Relaxed structures from a DFT study of CO adsorbed on Rh(100)

They can include metastable forms and reference structures, such as a clean host or a free molecule. Learned potentials proposed many of the starting structures, and made any amorphous part.

A slab (CORh80), relaxed in rev-vdW-DF2 with the first 48 atoms held:
82
Lattice="10.7803 0 0 0 10.7803 0 0 0 25" pbc="T T F"
Rh 0 0 6
Rh 2.695 0 6
Rh 5.39 0 6
Rh 8.085 0 6
Rh 0 2.695 6
Rh 2.695 2.695 6
Rh 5.39 2.695 6
Rh 8.085 2.695 6
Rh 0 5.39 6
Rh 2.695 5.39 6
Rh 5.39 5.39 6
Rh 8.085 5.39 6
Rh 0 8.085 6
Rh 2.695 8.085 6
Rh 5.39 8.085 6
Rh 8.085 8.085 6
Rh 1.347 1.347 7.906
Rh 4.043 1.347 7.906
Rh 6.738 1.347 7.906
Rh 9.433 1.347 7.906
Rh 1.347 4.043 7.906
Rh 4.043 4.043 7.906
Rh 6.738 4.043 7.906
Rh 9.433 4.043 7.906
Rh 1.347 6.738 7.906
Rh 4.043 6.738 7.906
Rh 6.738 6.738 7.906
Rh 9.433 6.738 7.906
Rh 1.347 9.433 7.906
Rh 4.043 9.433 7.906
Rh 6.738 9.433 7.906
Rh 9.433 9.433 7.906
Rh 0 0 9.811
Rh 2.695 0 9.811
Rh 5.39 0 9.811
Rh 8.085 0 9.811
Rh 0 2.695 9.811
Rh 2.695 2.695 9.811
Rh 5.39 2.695 9.811
Rh 8.085 2.695 9.811
Rh 0 5.39 9.811
Rh 2.695 5.39 9.811
Rh 5.39 5.39 9.811
Rh 8.085 5.39 9.811
Rh 0 8.085 9.811
Rh 2.695 8.085 9.811
Rh 5.39 8.085 9.811
Rh 8.085 8.085 9.811
Rh 1.347 1.348 11.732
Rh 6.738 1.345 11.729
Rh 4.043 1.35 11.732
Rh 9.432 1.35 11.732
Rh 1.347 4.046 11.738
Rh 4.04 4.041 11.734
Rh 6.738 4.037 11.736
Rh 9.436 4.041 11.734
Rh 1.347 6.734 11.738
Rh 4.04 6.739 11.735
Rh 6.738 6.744 11.736
Rh 9.435 6.739 11.735
Rh 1.347 9.433 11.732
Rh 4.043 9.43 11.732
Rh 6.738 9.435 11.73
Rh 9.432 9.43 11.732
Rh 2.697 0 13.555
Rh 5.389 0 13.554
Rh 8.086 0 13.554
Rh 10.778 0 13.555
Rh 0.001 2.696 13.556
Rh 2.694 2.696 13.556
Rh 5.384 2.678 13.557
Rh 8.091 2.678 13.557
Rh 0 5.39 13.559
Rh 2.695 5.39 13.559
Rh 5.402 5.39 13.628
Rh 8.073 5.39 13.628
Rh 0 8.084 13.556
Rh 2.694 8.084 13.556
Rh 5.384 8.102 13.557
Rh 8.091 8.102 13.557
C 6.737 5.382 15.139
O 6.738 5.376 16.313

A slab (CORh80), relaxed in rev-vdW-DF2 with the first 48 atoms held:
82
Lattice="10.7803 0 0 0 10.7803 0 0 0 25" pbc="T T F"
Rh 0 0 6
Rh 2.695 0 6
Rh 5.39 0 6
Rh 8.085 0 6
Rh 0 2.695 6
Rh 2.695 2.695 6
Rh 5.39 2.695 6
Rh 8.085 2.695 6
Rh 0 5.39 6
Rh 2.695 5.39 6
Rh 5.39 5.39 6
Rh 8.085 5.39 6
Rh 0 8.085 6
Rh 2.695 8.085 6
Rh 5.39 8.085 6
Rh 8.085 8.085 6
Rh 1.347 1.347 7.906
Rh 4.043 1.347 7.906
Rh 6.738 1.347 7.906
Rh 9.433 1.347 7.906
Rh 1.347 4.043 7.906
Rh 4.043 4.043 7.906
Rh 6.738 4.043 7.906
Rh 9.433 4.043 7.906
Rh 1.347 6.738 7.906
Rh 4.043 6.738 7.906
Rh 6.738 6.738 7.906
Rh 9.433 6.738 7.906
Rh 1.347 9.433 7.906
Rh 4.043 9.433 7.906
Rh 6.738 9.433 7.906
Rh 9.433 9.433 7.906
Rh 0 0 9.811
Rh 2.695 0 9.811
Rh 5.39 0 9.811
Rh 8.085 0 9.811
Rh 0 2.695 9.811
Rh 2.695 2.695 9.811
Rh 5.39 2.695 9.811
Rh 8.085 2.695 9.811
Rh 0 5.39 9.811
Rh 2.695 5.39 9.811
Rh 5.39 5.39 9.811
Rh 8.085 5.39 9.811
Rh 0 8.085 9.811
Rh 2.695 8.085 9.811
Rh 5.39 8.085 9.811
Rh 8.085 8.085 9.811
Rh 1.343 1.349 11.734
Rh 4.047 1.349 11.734
Rh 6.74 1.35 11.739
Rh 9.429 1.351 11.74
Rh 1.343 4.041 11.734
Rh 4.047 4.041 11.734
Rh 6.739 4.041 11.739
Rh 9.43 4.04 11.74
Rh 1.347 6.737 11.73
Rh 4.043 6.737 11.73
Rh 6.739 6.734 11.734
Rh 9.431 6.733 11.734
Rh 1.347 9.433 11.73
Rh 4.043 9.433 11.73
Rh 6.739 9.437 11.734
Rh 9.431 9.438 11.734
Rh 2.695 0.001 13.555
Rh 0.01 2.695 13.557
Rh 2.695 2.695 13.551
Rh 5.379 2.695 13.557
Rh 0.004 5.394 13.556
Rh 2.695 5.389 13.555
Rh 5.386 5.395 13.556
Rh 8.085 5.401 13.557
Rh 2.695 8.085 13.555
Rh 5.391 8.085 13.555
Rh 8.085 8.085 13.551
Rh 10.779 8.085 13.555
Rh 0.004 10.776 13.556
Rh 5.386 10.776 13.556
Rh 8.085 10.77 13.557
Rh 8.086 2.694 13.714
C 8.038 2.723 15.556
O 8.009 2.74 16.712

A slab (CORh80), relaxed in rev-vdW-DF2 with the first 48 atoms held:
82
Lattice="10.7803 0 0 0 10.7803 0 0 0 25" pbc="T T F"
Rh 0 0 6
Rh 2.695 0 6
Rh 5.39 0 6
Rh 8.085 0 6
Rh 0 2.695 6
Rh 2.695 2.695 6
Rh 5.39 2.695 6
Rh 8.085 2.695 6
Rh 0 5.39 6
Rh 2.695 5.39 6
Rh 5.39 5.39 6
Rh 8.085 5.39 6
Rh 0 8.085 6
Rh 2.695 8.085 6
Rh 5.39 8.085 6
Rh 8.085 8.085 6
Rh 1.347 1.347 7.906
Rh 4.043 1.347 7.906
Rh 6.738 1.347 7.906
Rh 9.433 1.347 7.906
Rh 1.347 4.043 7.906
Rh 4.043 4.043 7.906
Rh 6.738 4.043 7.906
Rh 9.433 4.043 7.906
Rh 1.347 6.738 7.906
Rh 4.043 6.738 7.906
Rh 6.738 6.738 7.906
Rh 9.433 6.738 7.906
Rh 1.347 9.433 7.906
Rh 4.043 9.433 7.906
Rh 6.738 9.433 7.906
Rh 9.433 9.433 7.906
Rh 0 0 9.811
Rh 2.695 0 9.811
Rh 5.39 0 9.811
Rh 8.085 0 9.811
Rh 0 2.695 9.811
Rh 2.695 2.695 9.811
Rh 5.39 2.695 9.811
Rh 8.085 2.695 9.811
Rh 0 5.39 9.811
Rh 2.695 5.39 9.811
Rh 5.39 5.39 9.811
Rh 8.085 5.39 9.811
Rh 0 8.085 9.811
Rh 2.695 8.085 9.811
Rh 5.39 8.085 9.811
Rh 8.085 8.085 9.811
Rh 4.038 1.349 11.734
Rh 6.743 1.349 11.734
Rh 1.345 1.35 11.739
Rh 9.437 1.352 11.74
Rh 1.346 4.041 11.739
Rh 4.039 4.041 11.734
Rh 6.742 4.041 11.734
Rh 9.435 4.04 11.739
Rh 1.346 6.734 11.734
Rh 4.042 6.737 11.73
Rh 6.738 6.737 11.73
Rh 9.434 6.733 11.734
Rh 1.346 9.437 11.734
Rh 4.042 9.433 11.73
Rh 6.738 9.433 11.73
Rh 9.434 9.438 11.734
Rh 5.39 0.001 13.555
Rh 2.707 2.695 13.557
Rh 5.39 2.695 13.551
Rh 8.075 2.695 13.557
Rh 0 5.402 13.557
Rh 2.7 5.395 13.556
Rh 5.39 5.389 13.555
Rh 8.081 5.394 13.556
Rh 0 8.085 13.551
Rh 2.694 8.085 13.555
Rh 5.39 8.085 13.555
Rh 8.086 8.085 13.555
Rh 0 10.77 13.557
Rh 2.699 10.776 13.556
Rh 8.081 10.776 13.556
Rh 10.779 2.693 13.714
C 0.057 2.76 15.554
O 0.089 2.796 16.709

A slab (CORh80), relaxed in rev-vdW-DF2 with the first 48 atoms held:
82
Lattice="10.7803 0 0 0 10.7803 0 0 0 25" pbc="T T F"
Rh 0 0 6
Rh 2.695 0 6
Rh 5.39 0 6
Rh 8.085 0 6
Rh 0 2.695 6
Rh 2.695 2.695 6
Rh 5.39 2.695 6
Rh 8.085 2.695 6
Rh 0 5.39 6
Rh 2.695 5.39 6
Rh 5.39 5.39 6
Rh 8.085 5.39 6
Rh 0 8.085 6
Rh 2.695 8.085 6
Rh 5.39 8.085 6
Rh 8.085 8.085 6
Rh 1.347 1.347 7.906
Rh 4.043 1.347 7.906
Rh 6.738 1.347 7.906
Rh 9.433 1.347 7.906
Rh 1.347 4.043 7.906
Rh 4.043 4.043 7.906
Rh 6.738 4.043 7.906
Rh 9.433 4.043 7.906
Rh 1.347 6.738 7.906
Rh 4.043 6.738 7.906
Rh 6.738 6.738 7.906
Rh 9.433 6.738 7.906
Rh 1.347 9.433 7.906
Rh 4.043 9.433 7.906
Rh 6.738 9.433 7.906
Rh 9.433 9.433 7.906
Rh 0 0 9.811
Rh 2.695 0 9.811
Rh 5.39 0 9.811
Rh 8.085 0 9.811
Rh 0 2.695 9.811
Rh 2.695 2.695 9.811
Rh 5.39 2.695 9.811
Rh 8.085 2.695 9.811
Rh 0 5.39 9.811
Rh 2.695 5.39 9.811
Rh 5.39 5.39 9.811
Rh 8.085 5.39 9.811
Rh 0 8.085 9.811
Rh 2.695 8.085 9.811
Rh 5.39 8.085 9.811
Rh 8.085 8.085 9.811
Rh 1.347 1.348 11.729
Rh 4.045 1.348 11.735
Rh 6.738 1.348 11.739
Rh 9.43 1.348 11.735
Rh 1.347 4.045 11.735
Rh 4.042 4.043 11.73
Rh 6.737 4.039 11.73
Rh 9.433 4.042 11.729
Rh 1.347 6.738 11.739
Rh 4.039 6.738 11.73
Rh 6.737 6.738 11.703
Rh 9.436 6.738 11.73
Rh 1.347 9.431 11.735
Rh 4.042 9.433 11.73
Rh 6.737 9.436 11.73
Rh 9.433 9.433 11.729
Rh 2.697 2.697 13.554
Rh 5.389 2.699 13.554
Rh 8.086 2.699 13.553
Rh 10.778 2.697 13.554
Rh 2.698 5.389 13.553
Rh 5.402 5.403 13.595
Rh 8.072 5.402 13.597
Rh 10.776 5.389 13.554
Rh 2.698 8.087 13.553
Rh 5.401 8.072 13.595
Rh 8.071 8.072 13.597
Rh 10.776 8.087 13.554
Rh 2.697 10.778 13.554
Rh 5.389 10.777 13.554
Rh 8.086 10.777 13.554
Rh 10.778 10.778 13.554
C 6.739 6.738 14.752
O 6.734 6.737 15.952

A slab (CORh80), relaxed in rev-vdW-DF2 with the first 48 atoms held:
82
Lattice="10.7803 0 0 0 10.7803 0 0 0 25" pbc="T T F"
Rh 0 0 6
Rh 2.695 0 6
Rh 5.39 0 6
Rh 8.085 0 6
Rh 0 2.695 6
Rh 2.695 2.695 6
Rh 5.39 2.695 6
Rh 8.085 2.695 6
Rh 0 5.39 6
Rh 2.695 5.39 6
Rh 5.39 5.39 6
Rh 8.085 5.39 6
Rh 0 8.085 6
Rh 2.695 8.085 6
Rh 5.39 8.085 6
Rh 8.085 8.085 6
Rh 1.347 1.347 7.906
Rh 4.043 1.347 7.906
Rh 6.738 1.347 7.906
Rh 9.433 1.347 7.906
Rh 1.347 4.043 7.906
Rh 4.043 4.043 7.906
Rh 6.738 4.043 7.906
Rh 9.433 4.043 7.906
Rh 1.347 6.738 7.906
Rh 4.043 6.738 7.906
Rh 6.738 6.738 7.906
Rh 9.433 6.738 7.906
Rh 1.347 9.433 7.906
Rh 4.043 9.433 7.906
Rh 6.738 9.433 7.906
Rh 9.433 9.433 7.906
Rh 0 0 9.811
Rh 2.695 0 9.811
Rh 5.39 0 9.811
Rh 8.085 0 9.811
Rh 0 2.695 9.811
Rh 2.695 2.695 9.811
Rh 5.39 2.695 9.811
Rh 8.085 2.695 9.811
Rh 0 5.39 9.811
Rh 2.695 5.39 9.811
Rh 5.39 5.39 9.811
Rh 8.085 5.39 9.811
Rh 0 8.085 9.811
Rh 2.695 8.085 9.811
Rh 5.39 8.085 9.811
Rh 8.085 8.085 9.811
Rh 1.352 1.349 11.734
Rh 9.428 1.349 11.734
Rh 4.045 1.35 11.739
Rh 6.735 1.35 11.739
Rh 1.352 4.041 11.734
Rh 4.045 4.04 11.739
Rh 6.735 4.04 11.739
Rh 9.428 4.041 11.734
Rh 1.348 6.737 11.73
Rh 4.044 6.733 11.734
Rh 6.736 6.733 11.734
Rh 9.432 6.737 11.73
Rh 1.348 9.433 11.73
Rh 4.044 9.437 11.734
Rh 6.736 9.437 11.734
Rh 9.432 9.433 11.73
Rh 0 0.001 13.555
Rh 0 2.695 13.551
Rh 2.684 2.695 13.557
Rh 8.096 2.695 13.557
Rh 0 5.389 13.555
Rh 2.691 5.394 13.556
Rh 5.39 5.401 13.558
Rh 8.09 5.394 13.556
Rh 0 8.085 13.555
Rh 2.696 8.085 13.555
Rh 5.39 8.085 13.551
Rh 8.084 8.085 13.555
Rh 2.691 10.776 13.556
Rh 5.39 10.77 13.557
Rh 8.089 10.776 13.556
Rh 5.39 2.695 13.714
C 5.392 2.72 15.556
O 5.392 2.734 16.712
